Simulation summary

When TiGeSi (space group C2/c, #15) is calculated with DFT (PBEsol), the formation energy per atom is -0.57 eV per atom.
We ran PET-OMAD-S+D3(BJ) (machine-learned potential) on a freestanding sheet of ordered Hf0.25Zr0.75S3 and found that its formation energy per atom is -1.36 eV per atom.
When a sheet of BiSbSe3 (space group R3m) (1 layer) is calculated with PBE+D3(BJ), the formation energy per atom is -0.26 eV per atom.
When ordered Al0.5In0.5B3N4 (space group Cm, #8) is calculated with r2SCAN meta-GGA (remark: doubtful: it includes the strain energy of another functional's geometry), the formation energy per atom is -0.84 eV per atom.
We ran r2SCAN meta-GGA on ordered Cs1.5K0.5PO3F (space group Pmn21, #31) and found that its formation energy per atom is -2.64 eV per atom.
When a freestanding sheet of MoAsI (space group R3m, #160) (1 layer) is calculated with DFT-LDA (remark: doubtful: it includes the strain energy of another functional's geometry), the formation energy per atom is 0.09 eV per atom.
When MoHfN2 (space group P-6m2, #187) is calculated with PET-OMAD-S (machine-learned potential), the formation energy per atom is -1.10 eV per atom.
We ran PET-OMAD-S+D3(BJ) (machine-learned potential) on a sheet of HfZrSe4 (space group C2/m) (1 layer) and found that its formation energy per atom is -1.13 eV per atom.
We ran MACE-MPA-0 (machine-learned potential) on TlIn3SbBi3 (space group Amm2) and found that its formation energy per atom is 0.01 eV per atom.
We ran DFT (PBE) on TaLuO4 (space group P2/c, #13) and found that its formation energy per atom is -3.30 eV per atom.
When InGaAsBi (space group R3m, #160) is calculated with PET-OMAD-S (machine-learned potential), the formation energy per atom is -0.07 eV per atom.
When TiZrHfN3 (space group Imm2, #44) is calculated with DFT (PBEsol), the formation energy per atom is -1.93 eV per atom.
We ran SevenNet-l3i5 (machine-learned potential) on Al2B2As3Sb (space group Cm, #8) and found that its formation energy per atom is -0.02 eV per atom.
We ran DFT (PBEsol) on KMgBi (space group P4/nmm) and found that its formation energy per atom is -0.50 eV per atom.
When HfTi4N5 (space group Immm) is calculated with DFT (PBE) (remark: doubtful: it includes the strain energy of another functional's geometry), the formation energy per atom is -1.72 eV per atom.
We ran SevenNet-0 (machine-learned potential) on TaNbN2 (space group Imm2) and found that its formation energy per atom is -1.02 eV per atom.
We ran PET-MAD-S 1.6+D3(BJ) (machine-learned potential) on ordered Cs1.5Rb2.5PbCl6 (space group R32, #155) and found that its formation energy per atom is -2.10 eV per atom.
When ordered WS1.5Se0.5 (space group Pm, #6) is calculated with DFT (PBE) (remark: doubtful: it includes the strain energy of another functional's geometry), the formation energy per atom is -0.74 eV per atom.
We ran vdW-DF-C09 on NiSi (space group Pmmn) (remark: doubtful: it includes the strain energy of another functional's geometry) and found that its formation energy per atom is -0.51 eV per atom. When NiSi (Pnma) is measured, the formation enthalpy is -85.3 kJ/mol (298 K).
When LiO4I (space group I41/a, #88) is calculated with DFT-LDA (remark: doubtful: it includes the strain energy of another functional's geometry), the formation energy per atom is -0.96 eV per atom.
We ran AM05 on ordered In0.75Ga0.25Te (space group I-42m, #121) and found that its formation energy per atom is -0.28 eV per atom.
When Na3AsS4 (space group P-421c, #114) is calculated with DFT (PBEsol), the formation energy per atom is -0.77 eV per atom.
We ran DFT (PBEsol) on NiHfSi2 (space group Pmn21, #31) (remark: doubtful: it includes the strain energy of another functional's geometry) and found that its formation energy per atom is -0.65 eV per atom.
When TiSn2Se6 (space group C2/m) is calculated with DFT-LDA (remark: doubtful: it includes the strain energy of another functional's geometry), the formation energy per atom is -0.59 eV per atom.